DFT results

According to mBEEF, Sc2Au2SnGe (P-4m2) (remark: doubtful: it includes the strain energy of another functional's geometry) has a mixing energy relative to ScAuSn and ScAuGe in the F-43m structure of 12.30 meV/atom.